We ran r2SCAN on Sc_{C} in diamond (C) (q = -1) and found that its displacement of Sc from the lattice site is 0.00 Å.